Simulation summary

r2SCAN gives LaPt2Zr2 (I4/mmm) a La 5d orbital occupancy per atom of 2.2, an occupied La 5d band center relative to the Fermi level of -1.91 eV, a La 4f orbital occupancy per atom of 0.1, an occupied La 4f band center relative to the Fermi level of -1.80 eV, a Zr 4d orbital occupancy per atom of 3.0 and an occupied Zr 4d band center relative to the Fermi level of -2.57 eV. r2SCAN gives O5RuSr2 (Pnma) a Ru 4d orbital occupancy per atom of 5.4, a barycentre of the filled part of the Ru 4d band referenced to the valence band edge E_v of -5.12 eV, an O 2p orbital occupancy per atom of 5.0 and a barycentre of the filled part of the O 2p band referenced to the valence band edge E_v of -2.93 eV. r2SCAN predicts that As2HfMn (P-6m2) has a Hf 5d orbital occupancy per atom of 3.0, a Mn 3d orbital occupancy per atom of 5.5, an occupied Mn 3d band center relative to the Fermi level of -3.68 eV, an As 4s orbital occupancy per atom of 1.6, an occupied As 4s band center relative to the Fermi level of -11.82 eV and an As 4p orbital occupancy per atom of 3.9. r2SCAN+rVV10 predicts that BiRuO5 (P1) has a Bi 6s orbital occupancy per atom of 1.6, a barycentre of the filled part of the Bi 6s band referenced to the valence band edge E_v of -8.77 eV, a Bi 6p orbital occupancy per atom of 1.2, a barycentre of the filled part of the Bi 6p band referenced to the valence band edge E_v of -4.59 eV, a Ru 4d orbital occupancy per atom of 5.3 and a barycentre of the filled part of the Ru 4d band referenced to the valence band edge E_v of -5.78 eV. r2SCAN+U predicts that ludwigite B2Ni5O10Sn has a Ni 3d orbital occupancy per atom of 8.2, a barycentre of the filled part of the Ni 3d band referenced to the valence band edge E_v of -2.75 eV, a Sn 5s orbital occupancy per atom of 0.6, a barycentre of the filled part of the Sn 5s band referenced to the valence band edge E_v of -7.12 eV, a Sn 5p orbital occupancy per atom of 0.9 and a barycentre of the filled part of the Sn 5p band referenced to the valence band edge E_v of -5.10 eV. r2SCAN+rVV10 gives Al2Cl6OSn (P21/c) an Al 3p orbital occupancy per atom of 0.8, a barycentre of the filled part of the Al 3p band referenced to the valence band edge E_v of -3.37 eV, a Sn 5s orbital occupancy per atom of 1.9, a barycentre of the filled part of the Sn 5s band referenced to the valence band edge E_v of -3.95 eV, a Sn 5p orbital occupancy per atom of 1.1 and a barycentre of the filled part of the Sn 5p band referenced to the valence band edge E_v of -2.56 eV. r2SCAN predicts that In11S16 (P-4m2) has an In 5s orbital occupancy per atom of 1.0, an occupied In 5s band center relative to the Fermi level of -7.70 eV, an In 5p orbital occupancy per atom of 1.5, a S 3p orbital occupancy per atom of 4.6 and an occupied S 3p band center relative to the Fermi level of -4.24 eV. r2SCAN predicts that Fe3Ga4Sc2 (Fmmm) has a Ga 4p orbital occupancy per atom of 2.4 and an occupied Ga 4p band center relative to the Fermi level of -3.37 eV.